Computed values

| Compound | Space group | Method | Theoretical E_g [eV] |
|---|---|---|---|
| SnCd4SeTe4 | I4/mmm | HSE06 | 0.0 |
| intermetallic PdPtAuZn | I4/mmm | PBEsol | 0.0 |